With HSE, we obtain for a nitrogen–aluminum defect pair (NO–AlHf) in o-HfO2 [Pca21] (charge +3, spin 1/2, on the O site with 3 Hf at a mean 2.10 Å, about C1 symmetry, nucleus: O with 1 Al at 1.89 Å and 3 Hf at 2.15 to 2.26 Å, 2.59 Å from the atom with the most spin) (remark: the electron may be partly the host's own) an isotropic hyperfine interaction with the oxygen-17 nucleus of -0.60 MHz, a ¹⁷O dipolar hyperfine coupling T (A∥ = a_iso + 2T) of -2.10 MHz, a ¹⁷O quadrupolar coupling constant C_Q of -1.99 MHz, an EFG asymmetry (V_xx − V_yy)/V_zz of 0.55, a spin density integrated over the atom's Voronoi cell of 0.011 electrons and a p-projected spin magnetization within the atom's PAW sphere of 0.008 electrons.